Q: What does HISS give for C on O's site with added H near the interface of amorphous HfO2 on amorphous InGaZn4O7 (0.2 Å into the amorphous HfO2 from interface 1) (remark: one site in one model; shallow levels aren't counted; the passivant doesn't stay bonded at the defect; includes a wider rearrangement of the stack)?
A: The stable charge state at the a-InGaZn4O7 VBM is 7 e and the stable charge state at the CBM of amorphous InGaZn4O7 is 5 e.